crystal	symmetry	system	theory	result
orthorhombic Ni2AlIn	Pmma	sheared by +1.2% between the [010] and [100] axes	HSE06 hybrid DFT	calculated band gap 0.0 eV
hexagonal Nb2V3N5	P-6m2	-	DFT (PBEsol)	volume 9 Å³/atom